Q: What does GGA-PBEsol give for Co$_{5}$Al$_{5}$Ga (Imm2)?
A: The energy of formation is -0.53 eV per atom.

Q: What does r²SCAN give for Ca2LaAu2 (P4/mbm)?
A: The energy of formation is -0.70 eV per atom.

Q: What does HSE06 give for Y4ScSe4 (I4/m) (remark: doubtful: it includes the strain energy of another functional's geometry)?
A: The energy of formation is -1.69 eV per atom.

Q: What does PET-OMat-S (machine-learned potential) give for YInSe$_{3}$ (P3m1) (remark: doubtful: it includes the strain energy of another functional's geometry)?
A: The energy of formation is -1.19 eV per atom.

Q: What does LDA give for CaSnO3 (Cmcm) (remark: doubtful: it includes the strain energy of another functional's geometry)?
A: The energy of formation is -2.68 eV per atom.

Task: estimate the GGA-PBEsol result for K$_{5}$AuCl$_{4}$ (C2/m).
Answer: energy of formation -1.60 eV per atom

Q: What does r2SCAN+SOC give for Ti$_{2}$TaSi$_{6}$ (C222)?
A: The energy of formation is -0.51 eV per atom.

Q: What does r²SCAN give for LiBeAs (P6$_{3}$mc)?
A: The energy of formation is -0.56 eV per atom.

Task: estimate the r²SCAN result for LaRhSn$_{3}$ (I4mm).
Answer: energy of formation -0.70 eV per atom

Q: What does LDA give for BaSr$_{2}$Nb$_{2}$O$_{8}$ (R3m) (remark: doubtful: it includes the strain energy of another functional's geometry)?
A: The energy of formation is -3.28 eV per atom.

Q: What does HSE06 give for CaGaAl$_{2}$ (Pnma) (remark: doubtful: it includes the strain energy of another functional's geometry)?
A: The energy of formation is -0.34 eV per atom.

Q: What does GGA-PBEsol give for Zr$_{2}$TiN$_{3}$ (P$\bar{6}$2c)?
A: The energy of formation is -1.54 eV per atom.

Q: What does r²SCAN give for NaMoO3F (P21/m)?
A: The energy of formation is -2.43 eV per atom.

Task: estimate the rMS-RPBEl result for Y$_{2}$PtTe (R$\bar{3}$m) (remark: doubtful: it includes the strain energy of another functional's geometry).
Answer: energy of formation -1.28 eV per atom

Q: What does BEEF-vdW give for BaIrRhCu (R3m) (remark: doubtful: it includes the strain energy of another functional's geometry)?
A: The energy of formation is -0.11 eV per atom.

Q: What does PET-OMat-S (machine-learned potential) give for ScNi2Ga (Fm-3m)?
A: The energy of formation is -0.56 eV per atom.

Task: estimate the GGA-PBEsol result for Rb$_{2}$PuO$_{2}$Br$_{4}$ (C2/m).
Answer: energy of formation -1.99 eV per atom

Q: What does LAK give for Mg$_{6}$Pd$_{2}$AlGa (Pmm2) (remark: doubtful: it includes the strain energy of another functional's geometry)?
A: The energy of formation is -0.30 eV per atom.

Task: estimate the HSE06 result for Ra$_{2}$AuO$_{3}$ (Immm) (remark: doubtful: it includes the strain energy of another functional's geometry).
Answer: energy of formation -1.66 eV per atom

Q: What does MACE-MPA-0 (machine-learned potential) give for Ag$_{8}$Al (I4/mmm)?
A: The energy of formation is -0.03 eV per atom.

Task: estimate the WC result for La$_{2}$Cu$_{2}$O$_{5}$ (C2/m) (remark: doubtful: it includes the strain energy of another functional's geometry).
Answer: energy of formation -2.32 eV per atom

Task: estimate the MACE-MPA-0 (machine-learned potential) result for Al$_{4}$CS$_{4}$ (Cmc2$_{1}$).
Answer: energy of formation -0.77 eV per atom

Task: estimate the GGA-PBEsol result for MgZr2 (C2/m) (remark: doubtful: it relaxed to a cell whose proportions differ from the given one's by over 8%).
Answer: energy of formation 0.04 eV per atom

Q: What does MS1 give for MgCu$_{2}$SiS$_{4}$ (I$\bar{4}$2m) (remark: doubtful: it includes the strain energy of another functional's geometry)?
A: The energy of formation is -0.72 eV per atom.

Q: What does r²SCAN give for CsSrCaO$_{6}$I (R3) (remark: doubtful: two programs disagree under PBEsol)?
A: The energy of formation is -1.92 eV per atom.

Q: What does GGA-PBEsol give for V$_{2}$Pt$_{9}$Ga (P4/mmm)?
A: The energy of formation is -0.47 eV per atom.

Q: What does GGA-PBEsol give for Mg2InRu3Co6C3 (C2/m)?
A: The energy of formation is -0.04 eV per atom.

Task: estimate the PET-MAD-S 1.6 (machine-learned potential) result for Ag$_{4}$In$_{2}$SbAsSe$_{8}$ (Cm).
Answer: energy of formation -0.28 eV per atom

Task: estimate the r²SCAN result for Rb$_{4}$Hg$_{2}$O (C2/m).
Answer: energy of formation -0.57 eV per atom

Task: estimate the MACE-MPA-0+D3(BJ) (machine-learned potential) result for InGa3TeSe3 (Cm).
Answer: energy of formation -0.48 eV per atom

Q: What does LDA give for LiAlSe2 (I-42d)?
A: The energy of formation is -1.08 eV per atom.

Q: What does r²SCAN give for LaAuAl$_{5}$Ga (P4mm)?
A: The energy of formation is -0.49 eV per atom.